Simulation summary

Formula, Space group, Case, Theory, Remark, Result
rhombohedral FeIr2Pd, "R-3m, #166", -, SevenNet-l3i5 (machine-learned potential), without LO-TO splitting, highest zone-center phonon frequency 189 cm-1
trigonal HfSn2S2Se4, "P3m1, #156", "substitutional P impurity at the S site (next to 3 Hf), 1 out of 8", HSE06+D3(BJ), -, computed gap between filled and empty levels 0.000 eV
BaBOF3, P21/c, "Se substituting for F (site 2 of 3), 1 in 24", PBEsol, doubtful: two programs disagree under PBEsol, largest spin moment on one atom 0.714 μB
cubic Cu3AsS4, "P-43m, #215", "substitutional Si impurity at the Cu site, 1 out of 12", HSE06, doubtful: the result may owe much to the strain of another method's geometry, density of states within about 0.4 eV of the Fermi level 0.213 states/eV per atom
monoclinic ordered Sc0.375In0.25Al0.375N, "P2/m, #10", "neutral native N interstitial, 32 atoms per supercell, pure elements as reference", PBEsol, -, formation energy 3.44 eV
cubic RhPtGe (110), "F-43m, #216", film thickness 10.1 Å, LDA, -, density of states within about 0.2 eV of the Fermi level 0.481 states/eV per atom
rhombohedral BaAg3Te3, "R-3, #148", "substitutional I impurity at the Te site, 1 out of 12", PBEsol, -, substitution energy -1.06 eV
trigonal RbNaHgF6, "P312, #149", "neutral F vacancy, 27 atoms per supercell, pure elements as reference", HSE06, doubtful: it includes the strain energy of another functional's geometry, formation energy -1.41 eV